Calculated properties

PbSn₇ in P-43m, no. 215, (100) slab
functional: r2SCAN
surface energy per unit area: 0.58 J/m²